formula  symmetry  case  method  remark  E_surf [J/m^2]
dinickel germanide  P63/mmc, #194  (0001) slab, spin-restricted  r2SCAN  -  1.47
Pr1 S3 Sc1  Pnma, #62  (121) slab, terminated at a different atomic plane  r2SCAN  -  0.81
HZO  I41/a, #88  (112) slab  r2SCAN  -  1.30
Hf2Ta4Os2Rh5Sb5Te2  C2  (001) surface  r2SCAN  may be polar  1.37
Ba16Ga6O  C2  (51-2) surface  r2SCAN  -  0.39
Ir1 Mg1 Os1 Ti1  F-43m, #216  (100) slab  r2SCAN  -  2.60
Ag1 Cs1 Hf1 Te3  P21/m, #11  (11-1) slab  r2SCAN+rVV10  -  0.41
silver bifluoride  I4/mcm, #140  (001) slab  r2SCAN  -  0.32
Sb1 Sn4 Te2  R3m, #160  (0001) slab  r2SCAN  -  0.11
As1 B1 Ge30 Ni26 Pt6  Pm, #6  (001) slab, spin-restricted  r2SCAN  -  1.33
half-Heusler LiGaSn  -  (331) slab  r2SCAN  -  0.82
Cu1 S14 Tl1 Zn12  P1, #1  (1-11) slab  r2SCAN  may be polar  0.62